Simulation summary

| Crystal | Space group | Case | Method | Remark | Result |
|---|---|---|---|---|---|
| Ga2MgN4Si | Pmn21 | - | DFT-r2SCAN | - | mean surface energy of the equilibrium morphology 2.076 J/m²; percentage of total facet area from the dominant form in the equilibrium morphology 40 %; particle flatness (Wulff model) 1.01; nanoparticle formation energy (size 5 nm) -0.808 eV/atom |
| orthorhombic N2SnZn | Pna21 | Ga-for-Sn substitution | a hydrogen-like model (on r2SCAN's band mass) | a hydrogen-like estimate | acceptor ionization energy 0.05 eV; distance of the deepest charge transition level from the closer band edge 0.05 eV |
| Hf-Mo-Al compound HfMoAl | Amm2 | - | DFT-r2SCAN | - | magnetization M 0.00 Bohr magnetons per atom |
| BiGa2Se4 (bismuth gallium selenide) | P4/nnc | - | DFT-r2SCAN | - | crystallographic density Dx 5.62 g cm⁻³; E_hull (compound itself excluded from the hull) -35 meV atom⁻¹; energy of cohesion 3.22 eV/atom |